rev-vdW-DF2 run on hexagonal NiSe (P63/mmc, #194) (remark: doubtful) finished: energy relative to the P4/nmm structure = -44.94 meV/atom
r2SCAN meta-GGA run on MgCo6Si4Ge2 (P3m1) finished: volume = 12 Å³ per atom
DFT (PBEsol) run on MgTiNi2Bi2 (R3m, #160), +2% isotropic strain within the (0001) plane finished: lattice constant a = 4.378 Å, lattice constant c = 20.85 Å, density = 8.745 g/cm³, mean distance to the nearest neighbour = 2.565 Å, shortest distance from Mg to its first shell of neighbours = 2.705 Å, longest distance from Mg to its first shell of neighbours = 3.086 Å
DFT (PBEsol) run on VMoN2 (P-3m1, #164), ε_[0001] = +2%, uniaxial finished: density of states within about 0.2 eV of the Fermi level = 0.474 states/eV per atom, mean Fermi velocity = 5.027 10⁵ m/s, energy relative to the unstrained cell = 8.265 meV/atom, uniaxial stress, positive in tension = 14.72 GPa
rev-vdW-DF2 run on ordered W0.25Mo0.75Se2 (Pmm2, #25), ε_[100] = +2.25%, uniaxial finished: lattice constant a = 3.377 Å, lattice constant b = 12.98 Å, lattice constant c = 5.692 Å, density = 7.342 g/cm³, mean distance to the nearest neighbour = 2.535 Å, shortest distance from Mo to its first shell of neighbours = 2.534 Å
HSE06@PBE run on PbZnSe2 (P3m1, #156) finished: calculated smallest direct gap = 1.829 eV
DFT (PBEsol) run on LiIn (Pm-3m, #221) finished: longitudinal speed of sound in a polycrystal = 3.521 km/s, transverse speed of sound in a polycrystal = 2.076 km/s, elastic Debye temperature = 257.6 K
r2SCAN+rVV10 run on GeCr2SiS6 (R3) (remark: not the ground state) finished: hole mass (harmonic mean over directions) = 2.455 m_e, largest spin moment on one atom = 2.798 μB